Within HSE06 on r2SCAN geometries, a Ga atom (bonded to 4 O; 2.96 Å from the defect) at an O vacancy holding one H (charge +1; as H on metal; the missing O was bonded to 2 Ga and 1 Zn; nearest metals Ga at 1.7 Å, Zn at 2.9 Å, Ga at 3.0 Å, Zn at 3.4 Å and Zn at 3.4 Å) in amorphous Ga-Zn mixed oxide with a molar Ga-to-Zn ratio of 1:2 (remark: such values missed their lab check; a learned potential made the glass) is found to have a quadrupole coupling C_Q of ⁷¹Ga of 19.6 MHz.

The reaction Si-CH3 + NH3 → Si-NH2 + CH4 of one molecule with one Si-CH3 bond in hydrogenated amorphous silicon carbide (SiC:H) with 42% H (modelled as Si40C44H60) (at one 1.86 Å bond picked for a low product, with the attacked Si bonded to 4 C, and the leaving C to 3 H and 1 Si at angles of 107°, 113° and 114° to the bond, in the product) was studied in r2SCAN+rVV10 (remark: the glass is a bond-switching model), where its Bader charge of the attacked Si equals 2.86 e and its Bader charge of the molecule's N equals -1.65 e.

Within transition-state theory on r2SCAN+rVV10, tricarbonyl(trimethylenemethane)ruthenium adsorbed on a full inhibitor layer of 1,3-dimethylimidazol-2-ylidene (bound by IMe → C5H7N2* + ½ H2; 3.8 per nm²) on clean Ru(0001) surface (10 Pa gas pressure, 1.57 nm² cell) (remark: not checked against measurements; with estimated vibrations) is found to have a log10 of the equilibrium fractional coverage by the intact molecule, ignoring reactions (250 °C) of -9.2.

Within r2SCAN+rVV10, the band of the bend of SiH bonded to three Si (mixed with the twist of SiH2 bonded to C and Si; 5 modes per cell) at the reacting site before the step SiH2CH3* → SiH* + CH4(g) (at two bonded surface atoms (Si-SiH2CH3 and Si-H)) on otherwise hydrogen-terminated Si(110) surface (computational cell 1.3 nm² in area) is found to have a harmonic wavenumber of the band's lowest mode of 609 cm-1 and a harmonic wavenumber of the band's highest mode of 633 cm-1.

N on C's site with added H near the interface of SiO2 on 4H-SiC(11-20) (2.4 Å into the 4H-SiC from interface 1) was studied in DFT-r2SCAN (remark: one site in one model; one charge is only metastable; the passivant doesn't stay bonded at the defect; the same calculation in HSE06 missed its lab check), where its transition level above valence band of 4H-SiC (+1/0) equals -0.22 eV.

wurtzite GaN with 16.7% Lu on the cation sublattice ((0001) film, 0% biaxial strain, one Ga40Lu8N48 SQS) was studied in DFT-r2SCAN (remark: not checked against measurements), where its lattice constant a equals 3.272 Å and its lattice constant c equals 5.242 Å.

Within r2SCAN+rVV10, an unsupported 3-cation-layer (001) slab cleaved from ferroelectric o-ZrO2 (Pca21) (uncapped clean surfaces, c-axis polar, sides named for the polarization inherited from the bulk on cutting) (remark: not checked against measurements; the film left that phase as it relaxed, and what it became depends on the search) is found to have an excess stress per face along the cell's 5.06 Å edge (positive if tensile) of 0.54 N/m, an excess stress per face perpendicular to the cell's 5.06 Å edge (positive if tensile) of 2.50 N/m and a magnitude of the shear excess stress per face along the cell's 5.06 Å edge of 0.05 N/m.

Hf(NEt2)4 adsorbed on hydroxylated anatase TiO2(001), with 4.7 terminal OH per nm² (coverage 0.39 per nm², intact) was studied in r2SCAN+rVV10 (remark: the gap nearly closes, so it's sensitive to the cell and method; the real surface's reconstruction is left out; at best metastable, as a reacted form is lower in r2SCAN+rVV10), where its shortest nonbonded distance from adsorbate H to surface Ti equals 2.77 Å, its largest change in Hf-N bond length on adsorption equals 0.013 Å and its largest change in C-C bond length on adsorption equals -0.010 Å.

Within r2SCAN + a Boltzmann size-effect model, SrNi2Ge (P63/mmc) ((11-20) top surface, current along [1-100], single crystal with fully diffuse surfaces) (remark: not checked against measurements; its bulk resistivity comes from a calculation that missed its lab check) is found to have a square-wire resistivity at 295 K (5 nm wide) of 16.9 μΩ cm, a square-wire resistivity at 295 K (10 nm wide) of 12.5 μΩ cm and a square-wire resistivity at 295 K (20 nm wide) of 10.1 μΩ cm.

gas-phase negative ion formation via e⁻ + AsH2(NH2) → AsH(NH2)⁻ + H was studied in ωB97M-V//ωB97X-D3(BJ) (remark: not checked against measurements), where its thermochemical threshold energy at 0 K equals 2.09 eV.

Within transition-state theory on HSE06-D3(BJ)//r2SCAN+rVV10, the reaction B2H6 → B2H6* (in which its B-H bond parts) on a-Si3N4 with 4.3 NH2/nm² and 4.3 NH/nm² (10 Pa gas pressure, 1.16 nm² cell) (remark: r2SCAN+rVV10 missed its lab check on sticking probabilities; its edge-sharing tetrahedra may be unusually reactive; one patch of a glass that a learned potential made; other bonds change too; the product can fall back, so it assumes a further step that takes 1 s; the slab has a lower form) is found to have a log10 of the net rate per site in s⁻¹, ignoring competing reactions (150 °C) of -0.7, a log10 of the net rate per site in s⁻¹, ignoring competing reactions (250 °C) of -2.9, a log10 of the net rate per site in s⁻¹, ignoring competing reactions (350 °C) of -4.3 and a log10 of the net rate per site in s⁻¹, ignoring competing reactions (450 °C) of -5.3.

decomposition of adsorbed CH2OH to adsorbed CH2 and adsorbed OH on the Co(0001) surface was studied in harmonic transition-state theory on r2SCAN+rVV10//rev-vdW-DF2 (remark: the same calculation in rev-vdW-DF2 missed its lab check on barriers), where its log10 of the forward rate constant in s⁻¹ (200 °C) equals 7.4, its log10 of the forward rate constant in s⁻¹ (300 °C) equals 8.5, its log10 of the forward rate constant in s⁻¹ (400 °C) equals 9.2 and its log10 of the backward rate constant in s⁻¹ (300 °C, per site at unit coverages) equals -0.8.

Within transition-state theory on rev-vdW-DF2//r2SCAN+rVV10, the reaction [C4H9S]* + AlMe2(OiPr) → Me* + [C4H9S]AlMe(OiPr) (AlMe2(OiPr) = isopropoxodimethylaluminium) at a full inhibitor layer of butanethiol (bound by BuSH → C4H9S* + ½ H2; 6.1 per nm²) on clean Cu(111) surface (10 Pa gas pressure, 1.48 nm² cell) (remark: not checked against measurements; from a constrained structure, not a true saddle; the final products' energy is unknown; with estimated vibrations) is found to have a log10 of the net rate per site in s⁻¹, ignoring competing reactions (150 °C) of -43.4, a log10 of the net rate per site in s⁻¹, ignoring competing reactions (250 °C) of -35.4 and a log10 of the net rate per site in s⁻¹, ignoring competing reactions (350 °C) of -30.0.

BuSH adsorbed on bare Rh(111) (non-dissociative adsorption, θ = 1.01 nm⁻²) was studied in r2SCAN+rVV10 (remark: this method missed its lab check; at best metastable, as a reacted form is lower in r2SCAN+rVV10), where its adsorption energy (negative if bound) equals -1.99 eV.

Within r2SCAN + T-matrix and Boltzmann transport, a Mg_i center in cubic AsB (q = +2, n_def = 1 × 10²⁰ cm⁻³, no scattering by free carriers) (remark: this method missed its lab check on dopants that give free carriers) is found to have a mean phonon-defect scattering rate (1.5 THz) of 0.13 ns⁻¹, a mean phonon-defect scattering rate (2 THz) of 0.46 ns⁻¹, a mean phonon-defect scattering rate (3 THz) of 3.2 ns⁻¹, a mean phonon-defect scattering rate (4 THz) of 18 ns⁻¹, a mean phonon-defect scattering rate (6 THz) of 96 ns⁻¹ and a mean phonon-defect scattering rate (8 THz) of 88 ns⁻¹.

Within DFT-r2SCAN, an O atom (bonded to 3 In and 1 Zn; 3.77 Å from the defect) at interstitial H (charge +1; as a hydroxyl; nearest metals Zn at 2.7 Å, In at 2.7 Å, In at 2.9 Å, Zn at 3.0 Å and In at 3.2 Å) in amorphous In-Zn mixed oxide with a molar In-to-Zn ratio of 2:1 (remark: not checked against measurements; a learned potential made the glass; without the cell's charged background, about 0.2 eV higher per unit of positive charge; with the core hole its sign may differ) is found to have an initial-state O 1s binding-energy shift (relative to its element's mean in the defect-free film) of -0.06 eV and an initial-state O 1s binding-energy shift (relative to the same atom without the defect) of 0.07 eV.